Within PBEsol, cubic perovskite RuBaO₃ (Pm3̄m) (remark: doubtful) is found to have a DOS near E_F (about ±0.2 eV) of 0.710 states/eV per atom and a maximum atom-resolved spin moment of 0.588 μB.
orthorhombic Ti₄Si₃Ge (Fmmm) (+2.4% [001] uniaxial strain) was studied in PBEsol, where its DOS near E_F (about ±0.2 eV) equals 0.613 states/eV per atom, its E_strained − E_unstrained equals 2.493 meV atom⁻¹ and its σ (uniaxial, tension positive) equals 2.239 GPa.
hexagonal nickel germanide NiGe (P6/mmm) was studied in PBE, where its DOS near E_F (about ±0.2 eV) equals 0.679 states/eV per atom.
orthorhombic CaYb intermetallic (Pmmn) (-0.75% [100] uniaxial strain) was studied in PBEsol (remark: doubtful), where its DOS near E_F (about ±0.2 eV) equals 1.048 states/eV per atom.
trigonal ruthenium niobium phosphide RuNbP₂ (P3m1) (at 6 GPa) was studied in PBEsol, where its DOS near E_F (about ±0.2 eV) equals 0.926 states/eV per atom and its Fermi-surface average of v_F equals 3.124 10⁵ m/s.
Within vdW-DF-cx, monoclinic titanium tin telluride TiSnTe₄ (P2/m) (+2% [010] uniaxial strain) is found to have a DOS near E_F (about ±0.2 eV) of 0.558 states/eV per atom.
Within LDA, rhombohedral FeBiO₃ (R3c) (+2% [0001] uniaxial strain) (remark: not the ground state) is found to have a DOS near E_F (about ±0.2 eV) of 0.759 states/eV per atom, a spin polarisation near the Fermi level of -52.27 % and a maximum atom-resolved spin moment of 3.430 μB. Experiment gives unstrained FeBiO3 (R3c) an ordered moment of 3.75 μB (for Fe).
tetragonal CoCuAl intermetallic (I4mm) was studied in RPBE (remark: doubtful), where its DOS near E_F (about ±0.2 eV) equals 0.510 states/eV per atom.
MoAg (Cmmm) (+1.6% biaxial strain in the (001) plane) was studied in LDA, where its DOS near E_F (about ±0.2 eV) equals 0.727 states/eV per atom, its Fermi-surface average of v_F equals 5.634 10⁵ m/s, its E_strained − E_unstrained equals 9.055 meV atom⁻¹ and its average in-plane stress (tensile positive) equals 5.741 GPa.
hexagonal AgIn intermetallic (P6̄m2) was studied in LDA+SOC, where its DOS near E_F (about ±0.2 eV) equals 0.318 states/eV per atom and its Fermi-surface average of v_F equals 10.87 10⁵ m/s.
orthorhombic titanium niobium silicide TiNbSi₂ (Immm) ((001) plane strained biaxially by +0.5%) was studied in PBE, where its DOS near E_F (about ±0.2 eV) equals 0.478 states/eV per atom, its Fermi-surface average of v_F equals 5.383 10⁵ m/s, its E_strained − E_unstrained equals 0.415 meV atom⁻¹ and its average in-plane stress (tensile positive) equals 0.885 GPa.
Within PBEsol, tetragonal SrMg₂Al intermetallic (P4/mmm) is found to have a DOS near E_F (about ±0.2 eV) of 0.641 states/eV per atom.